Zn2GeTe4 (I-42m), (101) surface, 21.3 Å film by HSEsol -> electron affinity 4.2 eV